Calculated properties

* Cu (space group Fm-3m), solute element Mg at the (100)-oriented free surface, unreconstructed, with the step along [011], on the vicinal (9 -1 1) surface with terraces 11.4 Å wide, one Mg per 7.6 Å of step, with Mg as an adatom on the terrace: PBEsol (remark: converged only to about 0.04 eV) WF shift vs. the pristine surface -0.63 eV